Formula; Symmetry; System; Theory; Remark; Result; experiment
Be3TeSe2; Imm2, #44; temperature: 300, grain: 20; Boltzmann equation in PET-MAD, on a structure that the potential relaxed and DFT didn't; -; mean phonon thermal conductivity κph at 300 K and 20 nm grain size from the Boltzmann transport equation with a machine-learned interatomic potential 6.79 W m-1 K-1; -
Ni3Si2; P-3m1; -; r2SCAN; -; magnetic moment 0.00 Bohr magnetons per atom; -
BiPbAsS; R3m, #160; -; rev-vdW-DF2; -; volume per atom 27.6 A^3/atom; -
aluminum orthoarsenate; Cmmm, #65; -; HSE06; -; "calculated Eg (direct) 3.74 eV; calculated band gap with SOC 3.74 eV; density 5.16 g/cc; decomposition energy ΔEd (compound minus competing phases) 58 meV/atom"; AlAsO4 (P3121): density 3.25 g/cm³
FeZnSe2; R3m, #160; -; HSEsol; the magnetic order is undecided; "max. atomic moment 3.45 μB; spontaneous magnetization 0.00 T; energy by which FM order is favored over the best competing order -78 meV per magnetic atom"; -
CsAsTe; P-421c, #114; -; r2SCAN+rVV10; -; calculated E_gap 1.83 eV; -
CdMg3Sb8; P1, #1; -; strained cells' stresses (r2SCAN+rVV10); -; P-wave modulus (AMSET input) 55 GPa; -
SnPb3; P63/mmc, #194; -; r2SCAN+rVV10; -; "density 10.44 g/cc; decomposition energy ΔEd (compound minus competing phases) 64 meV/atom; cohesive energy 3.13 eV per atom; electronic density of states at the Fermi level N(EF) 0.51 per eV per atom"; -